First-principles data

LiHCl2 [Fdd2] / time-dependent LDA / energy of the dominant peak in the electron energy-loss spectrum from time-dependent DFT: 19.6 eV
W₂ReOs₄SiB₂ [P4/mbm] / time-dependent r²SCAN / energy of the dominant peak in the electron energy-loss spectrum from time-dependent DFT: 28.3 eV
Cs₂SeBr₆ [Fm3̄m] / time-dependent LDA / energy of the dominant peak in the electron energy-loss spectrum from time-dependent DFT: 20.6 eV
LiS₄Cl [C2] / time-dependent LDA / energy of the dominant peak in the electron energy-loss spectrum from time-dependent DFT: 18.7 eV
Li₂UCl₆ [P3̄1m] / time-dependent LDA / energy of the dominant peak in the electron energy-loss spectrum from time-dependent DFT: 20.6 eV
γ'-MoC [P6₃/mmc] / time-dependent LDA / energy of the dominant peak in the electron energy-loss spectrum from time-dependent DFT: 27.0 eV
CrOs2Be [Fm-3m] / time-dependent LDA / energy of the dominant peak in the electron energy-loss spectrum from time-dependent DFT: 28.9 eV
Rb₂CrCl₆ [I4/mmm] / time-dependent LDA / energy of the dominant peak in the electron energy-loss spectrum from time-dependent DFT: 23.2 eV
anticotunnite Li₂S / time-dependent r²SCAN / energy of the dominant peak in the electron energy-loss spectrum from time-dependent DFT: 17.7 eV
Ru₂OsIr₃Be₂ [P4/mmm] / time-dependent r²SCAN / energy of the dominant peak in the electron energy-loss spectrum from time-dependent DFT: 30.2 eV
HfTc₄Ga [Cmmm] / time-dependent LDA / energy of the dominant peak in the electron energy-loss spectrum from time-dependent DFT: 24.1 eV
KMgCl3 [P4/mbm] / time-dependent LDA / energy of the dominant peak in the electron energy-loss spectrum from time-dependent DFT: 21.3 eV